Simulation summary

## Ir5Pt (Cmmm)
r2SCAN+SOC results
calculated VBM–CBM gap: 0.00 eV

## TaW2Mo2 (R-3m)
HSE results
calculated VBM–CBM gap: 0.00 eV

## Ni5CuAl4 (P4/mmm), (110) face, t_film = 6.1 Å
HSEsol results
calculated VBM–CBM gap: 0.00 eV

## Sn14SiC (I-42m)
vdW-DF-C09 results
calculated VBM–CBM gap: 0.00 eV

## GdCu (Pm-3m), (110) face, t_film = 12.2 Å
GGA-PBEsol results
calculated VBM–CBM gap: 0.00 eV

## RhNiCu2 (C2/m), (010) face, t_film = 7.7 Å
BLYP results
calculated VBM–CBM gap: 0.00 eV

## Sn2Cd2PbSeTe4 (Cmmm)
HSE results
calculated VBM–CBM gap: 0.00 eV

## Li6Be3Si2Ge (Imm2)
HSEsol results
calculated VBM–CBM gap: 0.64 eV

## W2Pt4Ni3 (C2/m)
BLYP results
calculated VBM–CBM gap: 0.00 eV

## Co2Pt2Ni5 (C2/m)
r²SCAN results
calculated VBM–CBM gap: 0.00 eV

## Ba3Sc2Bi4 (C2/m)
HISS results
calculated VBM–CBM gap: 0.70 eV

## Co3Al2Si (P4/mmm), (110) face, t_film = 3.9 Å
GGA-PBEsol results
calculated VBM–CBM gap: 0.00 eV